Computed values

1. CaBa2H6 (space group Fm-3m, #225): HSE06 conduction-band effective mass 0.40 m0
2. ordered Rb0.5K0.5Sr0.75Ca0.25P (space group Fmm2, #42): optB88-vdW conduction-band effective mass 0.26 m0
3. ThOHCl (space group R-3m): r2SCAN+D4 conduction-band effective mass 3.38 m0
4. ordered TiPtSi0.75Ge0.25 (space group P-43m, #215): r²SCAN conduction-band effective mass 0.56 m0
5. PdCaF6 (space group Fm-3m, #225): r2SCAN+SOC (remark: doubtful) conduction-band effective mass 1.76 m0
6. Cd3Se2Te (space group I-4m2, #119): SCAN conduction-band effective mass 0.08 m0
7. Zn3Hg2CdTe6 (space group Pmm2, #25): TASK conduction-band effective mass 0.10 m0
8. AlNbO4 (space group P2/c): LDA conduction-band effective mass 1.36 m0
9. RbSnS2F (space group P21/m): r²SCAN conduction-band effective mass 0.69 m0
10. Rb3Br2Cl (space group Cmcm): PBEsol conduction-band effective mass 0.38 m0
11. CaSbNO2 (space group Ima2): mBJ conduction-band effective mass 0.45 m0
12. Ca2PtO4 (space group Cmmm): LDA conduction-band effective mass 1.16 m0
13. ordered In0.5Al0.5S (space group C2/c, #15): r²SCAN conduction-band effective mass 0.21 m0
14. InScKCsCl6 (space group R3, #146): LDA (remark: doubtful) conduction-band effective mass 1.47 m0
15. Cd2SrO3 (space group Immm, #71): r²SCAN conduction-band effective mass 0.23 m0
16. NiNaCl3 (space group R-3, #148): HISS (remark: doubtful) conduction-band effective mass 3.74 m0
17. LuBaO2Cl (space group P4mm, #99): BLYP conduction-band effective mass 0.42 m0
18. ordered BeGe0.5Si0.5As2 (space group I-4, #82): BLYP conduction-band effective mass 0.32 m0
19. ordered Rb0.5Na0.5LiSe (space group P4mm, #99): optB88-vdW conduction-band effective mass 0.27 m0
20. ScPtSb (space group F-43m), on the lattice of YPtSb: r²SCAN (remark: doubtful: the gap is so narrow that the bands may be inverted) conduction-band effective mass 0.04 m0
21. Zn5BeS6 (space group P3m1, #156): PBEsol conduction-band effective mass 0.20 m0
22. Ba3SSe2 (space group Immm, #71): PBEsol (remark: doubtful) conduction-band effective mass 0.41 m0
23. CsLiZnS2 (space group C2/c): HSE06 conduction-band effective mass 0.29 m0
24. PbSi7C8 (space group P-4m2, #115): r2SCAN+rVV10 conduction-band effective mass 0.33 m0